DFT results

[DFT-HSE06] Cu4Si in I4/m, under uniaxial strain of -1% in the [110] direction: computed band gap = 0.00 eV
[PET-OMat-S (machine-learned potential)] FeSn2 in Fddd (remark: without LO-TO splitting): highest phonon wavenumber at q = 0 (without LO–TO splitting) = 214 cm-1